Computed values

Experimentally, CaTiSiO5 (C2/c) has a bulk modulus of 131.4 GPa (titanite structure, A2/a, isothermal, high-pressure phase, fit to data above 3.6 GPa, K' fixed at 4, high-pressure X-ray diffraction).
Task: estimate the PBE+D3, Reuss's bound, as under hydrostatic pressure result for CaTiSiO5 (calcium titanium silicate) in C2/c, No. 15.
Answer: B_0 123 GPa